Calculated properties

formula & space group & system & method & remark & formation energy [eV] \\
\hline
monoclinic TiNiSi$_4$ & C2/m, No. 12 & neutral antisite Ni on the Si sublattice (next to 3 Si and 4 Ti), 36-atom cell, chemical potentials of the pure elements & rev-vdW-DF2 & doubtful: it includes the strain energy of another functional's geometry & 0.50 \\